* homogeneous gas reaction Zn(CH3)2 + NH2 → Zn(CH2)(CH3) + NH3 (abstraction route): ωB97X-D3(BJ) Hirshfeld charge of Zn in the first product 0.46 e, N-H distance (new bond, second product) 1.01 Å, MBO of the newly formed N–H bond in product 2 1.00, Hirshfeld charge at the N center of the second product -0.33 e